## amorphous Ga-Zn oxide (Ga:Zn = 1:5), Zn atom (bonded to 4 O; 2.58 Å from the defect) at interstitial H (charge +1; as a hydroxyl; nearest metals Zn at 2.4 Å, Zn at 2.4 Å, Zn at 2.5 Å, Zn at 2.6 Å and Zn at 2.8 Å)
LAK on r2SCAN geometries results
remark: such values missed their lab check; a learned potential made the glass; includes a lasting rearrangement of the glass
⁶⁷Zn NQCC (C_Q): -16.9 MHz